{"formula": "a-SiO2 in the dried state (surface concentration of free OH: 1.4/nm²) with Si sites that are strained and exposed", "case": "MoOCl4 adsorbed, 1.45 nm² surface unit cell, gas-phase pressure of 10 Pa", "xc": "transition-state theory on rev-vdW-DF2//r²SCAN+rVV10", "remark": "not checked against measurements; one patch of a glass that a learned potential made; the slab has a lower form", "common logarithm of the fraction of sites occupied by the intact molecule at equilibrium at 250 °C, disregarding reactions": -7.5}